First-principles data

According to DFT (PBEsol), RhPt2Cu4Ni in I4/mmm, tetragonal has a volume of 12.5 Å^3/atom.

At the TASK level, MnIr4 in I4/m, tetragonal (remark: not the ground state) shows a magnetization M of 0.74 Bohr magnetons per atom.